DFT results

At the GGA-PBEsol level, GaPtV (Cmcm, no. 63) shows a transverse speed of sound in a polycrystal of 2.057 km/s and an elastic Debye temperature of 284.9 K.
At the r²SCAN level, CuNi3Pt4 (P4/mmm, no. 123) shows a transverse speed of sound in a polycrystal of 2.389 km/s and an elastic Debye temperature of 336.9 K.
At the GGA-PBEsol level, Al3As2P (I-4m2, no. 119) shows a transverse speed of sound in a polycrystal of 3.552 km/s and an elastic Debye temperature of 419.6 K.
According to r²SCAN, AsB2Sb (P-4m2, no. 115) has a transverse speed of sound in a polycrystal of 4.350 km/s and an elastic Debye temperature of 566.1 K.
According to HSE, CaNiSi2 (Cmmm, no. 65) has a transverse speed of sound in a polycrystal of 4.265 km/s and an elastic Debye temperature of 550.1 K.
At the GGA-PBEsol level, Al5RuU (P4/mmm, no. 123) (remark: not the ground state) shows a transverse speed of sound in a polycrystal of 3.479 km/s and an elastic Debye temperature of 440.1 K.
According to r²SCAN, FNiO3Sr2 (P4/nmm, no. 129) has a transverse speed of sound in a polycrystal of 3.245 km/s and an elastic Debye temperature of 454.8 K.
At the r²SCAN level, Ir4N (Pm-3m, no. 221) (remark: doubtful: two programs disagree under PBEsol) shows a transverse speed of sound in a polycrystal of 1.724 km/s and an elastic Debye temperature of 245.5 K.
At the GGA-PBEsol level, AuAg (I41/amd) (started as Fddd) shows a transverse speed of sound in a polycrystal of 1.503 km/s and an elastic Debye temperature of 197.6 K.
At the PET-OMat-S (machine-learned potential) level, TiCo2Ge (P42/mmc) shows a transverse speed of sound in a polycrystal of 2.842 km/s and an elastic Debye temperature of 406.1 K.
According to GGA-PBEsol, H6LiMnRb2 (P-3m1, no. 164) has a transverse speed of sound in a polycrystal of 1.949 km/s and an elastic Debye temperature of 264.9 K.
According to PET-MAD-S 1.6 (machine-learned potential), Ag3AuIn8 (I4/m, no. 87) has a transverse speed of sound in a polycrystal of 1.200 km/s and an elastic Debye temperature of 143.1 K.
According to r²SCAN, F4MnZn (Pnc2, no. 30) (remark: not the ground state) has a transverse speed of sound in a polycrystal of 2.526 km/s and an elastic Debye temperature of 369.4 K.
At the GGA-PBEsol level, Ge2HfO8Zr (C2/m, no. 12) shows a transverse speed of sound in a polycrystal of 4.042 km/s and an elastic Debye temperature of 602.9 K.
According to GGA-PBEsol, Ir6MnTi (P-6m2, no. 187) has a transverse speed of sound in a polycrystal of 3.123 km/s and an elastic Debye temperature of 431.4 K.
At the vdW-DF3-opt2 level, BGaP2 (R3m, no. 160) shows a transverse speed of sound in a polycrystal of 4.522 km/s and an elastic Debye temperature of 592.4 K.